According to r2SCAN meta-GGA, the (001) surface plane of Ti4O (Pmmm) (terminated by Ti2O over 2 Ti) has a work function of 2.97 eV. According to r2SCAN meta-GGA, the (112) surface plane of Sr5Si3 (I4/mcm) (terminated by half a plane of Sr over Sr) has a work function of 2.10 eV.